[DD-PBE0 on HSE06 geometries] diamond cubic silicon (Fd-3m), Os_i, charge +1, spin 1/2, about D2d symmetry, nucleus: Si with 4 Si at 2.36 to 2.38 Å and 1 Os at 2.75 Å, 2.75 Å from the atom with the most spin, mean of 2 alike (remark: sensitive to the k-mesh; rough, as it's sensitive to the k-mesh; the isotropic part lacks core polarization): ²⁹Si a_iso = 6.14 MHz, anisotropic ²⁹Si hyperfine constant b (A∥ = a + 2b) = -1.58 MHz
[r2SCAN on HSE06 geometries] low quartz (silicon dioxide), V_O–Sn_Si, charge -1, spin 1/2, about C1 symmetry, nucleus: Si with 3 O at 1.63 to 1.64 Å, 2.7 Å from the atom with the most spin (remark: the isotropic part lacks core polarization): ²⁹Si a_iso = -836 MHz, anisotropic ²⁹Si hyperfine constant b (A∥ = a + 2b) = -31.8 MHz
[PBEsol on HSE06 geometries] 4H-silicon carbide, V_C–O_C, 4H polytype, charge -1, spin 1/2, on the hexagonal site of C and the quasi-cubic site of C, about Cs symmetry, nucleus: Si with 2 C at 2.19 to 2.20 Å and 3 Si at 2.30 to 2.42 Å, with the most spin (remark: the isotropic part lacks core polarization): ²⁹Si a_iso = -609 MHz, anisotropic ²⁹Si hyperfine constant b (A∥ = a + 2b) = -3.68 MHz
[hybrid DFT (HSE06)] β-silicon nitride, Y_Si, charge +1, spin 1, about Cs symmetry, nucleus: Si with 4 N at 1.69 to 1.78 Å, 1.78 Å from the atom with the most spin (remark: the isotropic part lacks core polarization): ²⁹Si a_iso = 17.7 MHz, anisotropic ²⁹Si hyperfine constant b (A∥ = a + 2b) = -1.08 MHz
[DD-PBE0 on HSE06 geometries] HfSiO4 (I41/amd), vacancy of O next to a vacancy of O, charge -3, spin 1/2, about C1 symmetry, nucleus: Si with 3 O at 1.71 to 1.75 Å, 2.66 Å from the atom with the most spin (remark: the isotropic part lacks core polarization): ²⁹Si a_iso = 51.0 MHz, anisotropic ²⁹Si hyperfine constant b (A∥ = a + 2b) = -9.49 MHz
[DD-PBE0 on HSE06 geometries] zinc-blende Si0.5Ge0.5, V_Ge, an ordered alloy, charge -2, spin 1, about D2d symmetry, nucleus: Si with 4 Ge at 2.40 to 2.41 Å, 4.19 Å from the atom with the most spin, mean of 8 alike (remark: a lower, rearranged state exists; the state is in doubt; the isotropic part lacks core polarization): ²⁹Si a_iso = -5.75 MHz, anisotropic ²⁹Si hyperfine constant b (A∥ = a + 2b) = -1.19 MHz